Formula  Theory  Minimum interfacial distance [Å]  Potential step due to the interface dipole [eV]
Pm-3m TmTl(110) on F-43m BN(110)  r2SCAN+rVV10  2.35  -1.25